Simulation summary

Q: What does GGA-PBEsol give for AgCuO₂(001) surface in P2₁/c (4.8 Å thick film)?
A: The specific surface energy is 0.80 J m⁻².

Q: What does HSE06 give for YTaGe(100) surface in P4/nmm (8.0 Å thick film) (remark: doubtful: it includes the strain energy of another functional's geometry)?
A: The specific surface energy is 1.88 J m⁻².